a-InZnO (In:Zn = 1:2), O atom (bonded to 1 In and 3 Zn at 1.94 to 2.20 Å), defect-free quenched configuration #6 | r²SCAN with semicore states (remark: such values missed their lab check; a learned potential made the glass) | ¹⁷O NMR quadrupolar coupling parameter C_Q: 1.69 MHz